Computed values

- F-decorated O vacancy near the interface of amorphous Al₂O₃ on amorphous InGaZn₄O₇, 0.7 Å from interface 1 on the amorphous Al₂O₃ side: hybrid DFT (HSE06) (remark: one site in one model; includes a wider rearrangement of the stack; a lower structure may be missing; not checked against measurements) E_b(F) referenced to F interstitial 3.7 Å inside a-Al₂O₃, bound > 0, E_F = E_V of a-InGaZn₄O₇ 1.19 eV, binding energy of F relative to interstitial F at 3.7 Å into the amorphous Al₂O₃, positive for bound, E_F at the a-InGaZn₄O₇ midgap 1.76 eV, E_B, positive when bound, relative to interstitial F 3.7 Å deep in amorphous Al₂O₃, E_F = E_CBM of amorphous InGaZn₄O₇ 1.76 eV